Simulation summary

HSE run on Si-I, complex formed by a substitutional Ge dopant and a substitutional Te dopant, charge +1, spin 1/2, about C3v symmetry, nucleus: Si with 4 Si at 2.35 to 2.36 Å, 10.06 Å from the atom with the most spin, mean of 3 alike (remark: probably depends on the cell's size; sensitive to the k-mesh; the isotropic part lacks core polarization) finished: Si-29 contact hyperfine constant = -16.4 MHz, silicon-29 dipolar hyperfine coupling constant (A∥ − A_iso)/2 = -0.26 MHz
PBEsol on HSE06 geometries run on 4H-SiC, complex formed by Sc replacing Si and a C-site vacancy, 4H polytype, charge -2, spin 1/2, on the hexagonal site of C and the quasi-cubic site of Si, about Cs symmetry, nucleus: Si with 4 C at 1.88 to 1.89 Å, 5.15 Å from the atom with the most spin, mean of 2 alike (remark: the isotropic part lacks core polarization) finished: Si-29 contact hyperfine constant = -34.5 MHz, silicon-29 dipolar hyperfine coupling constant (A∥ − A_iso)/2 = -3.32 MHz
HSE run on α-quartz SiO2, complex formed by Zr replacing Si and Zr replacing Si, charge +1, spin 1/2, about C1 symmetry, nucleus: Si with 4 O at 1.61 Å, 4.24 Å from the atom with the most spin (remark: the isotropic part lacks core polarization) finished: Si-29 contact hyperfine constant = -0.72 MHz, silicon-29 dipolar hyperfine coupling constant (A∥ − A_iso)/2 = -0.23 MHz
HSE run on beta-Si3N4 (P63/m), Ag on Si's site, charge 0, spin 3/2, about Cs symmetry, nucleus: Si with 4 N at 1.72 to 1.73 Å, 1.73 Å from the atom with the most spin, the higher in axial coupling's size of 2 such (remark: the isotropic part lacks core polarization) finished: Si-29 contact hyperfine constant = 8.48 MHz, silicon-29 dipolar hyperfine coupling constant (A∥ − A_iso)/2 = -0.45 MHz
r2SCAN on HSE06 geometries run on sinoite (Si2N2O), Cr replacing Si, charge 0, spin 1, about C1 symmetry, nucleus: Si with 1 O at 1.62 Å and 3 N at 1.71 to 1.73 Å, 3.14 Å from the atom with the most spin (remark: the isotropic part lacks core polarization) finished: Si-29 contact hyperfine constant = -10.6 MHz, silicon-29 dipolar hyperfine coupling constant (A∥ − A_iso)/2 = -0.96 MHz
r2SCAN on HSE06 geometries run on zincblende SiGe, W in an interstitial position, an ordered alloy, charge +1, spin 1/2, about C3v symmetry, nucleus: Si with 4 Ge at 2.40 to 2.41 Å, 6.04 Å from the atom with the most spin, mean of 3 alike (remark: sensitive to the k-mesh; the isotropic part lacks core polarization) finished: Si-29 contact hyperfine constant = -6.36 MHz, silicon-29 dipolar hyperfine coupling constant (A∥ − A_iso)/2 = -1.32 MHz
r2SCAN on HSE06 geometries run on HfSiO4 (I41/amd), Cu on Hf's site, charge -2, spin 1/2, about C2v symmetry, nucleus: Si with 4 O at 1.62 to 1.64 Å, 3.51 Å from the atom with the most spin, mean of 2 alike (remark: the isotropic part lacks core polarization) finished: Si-29 contact hyperfine constant = -9.96 MHz, silicon-29 dipolar hyperfine coupling constant (A∥ − A_iso)/2 = -1.41 MHz